Simulation summary

Q: What does r²SCAN+SOC give for electrons in the conduction band of barium trisulfide (P-421m)?
A: The Seebeck coefficient at 600 K and a carrier concentration of 1e+18 cm⁻³ is -620 μV K⁻¹, the Seebeck coefficient at 600 K and a carrier concentration of 1e+19 cm⁻³ is -423 μV K⁻¹, the Seebeck coefficient at 600 K and a carrier concentration of 1e+20 cm⁻³ is -235 μV K⁻¹ and the Seebeck coefficient at 600 K and a carrier concentration of 1e+21 cm⁻³ is -99 μV K⁻¹.